DFT results

1. ZrNi2Ge (P63/mmc): GGA-PBEsol density of states within about 0.2 eV of the Fermi level 0.703 states/eV per atom
2. orthorhombic Au3 Co1 Ni4 (Cmmm, No. 65): GGA-PBEsol density of states within about 0.2 eV of the Fermi level 1.420 states/eV per atom, spin polarisation near the Fermi level -76.00 %, largest spin moment on one atom 1.879 μB
3. rhombohedral Ag1 C1 S3 (R-3c, No. 167): r2SCAN+rVV10 density of states within about 0.2 eV of the Fermi level 0.404 states/eV per atom
4. NbAu5 (Cmmm), -1% biaxial strain in the (001) plane: HSE density of states within about 0.2 eV of the Fermi level 0.615 states/eV per atom, energy relative to the unstrained cell 1.094 meV/atom, mean in-plane stress, positive in tension -0.668 GPa
5. tetragonal Al3 Ba2 In5 (P-4m2, No. 115), +1.5% (001) biaxial strain, out-of-plane dimension fixed: r²SCAN (remark: doubtful) density of states within about 0.2 eV of the Fermi level 0.309 states/eV per atom
6. NiIr5 (Cmmm): GGA-PBEsol density of states within about 0.2 eV of the Fermi level 1.259 states/eV per atom
7. rhombohedral C5 Si1 Ti4 (R3m, No. 160): optB88-vdW density of states within about 0.2 eV of the Fermi level 0.604 states/eV per atom
8. orthorhombic Re4 Si1 V3 (Pmmm, No. 47), in the V₃Mn₄Si lattice: SOGGA density of states within about 0.2 eV of the Fermi level 0.526 states/eV per atom
9. tetragonal Pt6 Sb1 Si1 (P4/mmm, No. 123): TM density of states within about 0.2 eV of the Fermi level 0.600 states/eV per atom
10. tetragonal Al3 Co4 Ni1 (P4mm, No. 99): WC density of states within about 0.2 eV of the Fermi level 0.583 states/eV per atom, spin polarisation near the Fermi level -24.33 %, largest spin moment on one atom 1.752 μB
11. monoclinic Hf2 Mn2 Si4 V1 Zr1 (Cm, No. 8), +2.4% axial strain in the [010] direction: GGA-PBEsol (remark: doubtful: the average over energy may be far from the value at the Fermi level itself, and can even change the other way) density of states within about 0.2 eV of the Fermi level 0.728 states/eV per atom
12. monoclinic Co1 Hf1 Nb1 Si2 (C2/m, No. 12), -3% (010) biaxial strain: HSE density of states within about 0.2 eV of the Fermi level 0.351 states/eV per atom, energy relative to the unstrained cell 29.85 meV/atom, mean in-plane stress, positive in tension -11.39 GPa
13. tetragonal Bi1 Ni1 Pd6 (P4/mmm, No. 123), +2% [001] uniaxial strain, lateral dimensions fixed: MS-B86bl density of states within about 0.2 eV of the Fermi level 1.252 states/eV per atom, spin polarisation near the Fermi level -50.67 %, largest spin moment on one atom 1.144 μB
14. hexagonal Co5 Ir1 (P-62m, No. 189): vdW-DF-C09 density of states within about 0.2 eV of the Fermi level 1.341 states/eV per atom, spin polarisation near the Fermi level 2.06 %, largest spin moment on one atom 1.590 μB
15. hexagonal Co₂Ge (P6₃/mmc, No. 194): AM05 density of states within about 0.2 eV of the Fermi level 1.076 states/eV per atom
16. rhombohedral Mo1 N2 Nb1 (R-3m, No. 166), 3 GPa: GGA-PBEsol density of states within about 0.2 eV of the Fermi level 0.633 states/eV per atom, mean Fermi velocity 5.586 10⁵ m/s